{"compound": "B5P3As2", "space_group": "R3m", "method": "MS2", "remark": "doubtful: it includes the strain energy of another functional's geometry", "E_form [eV/atom]": -0.3}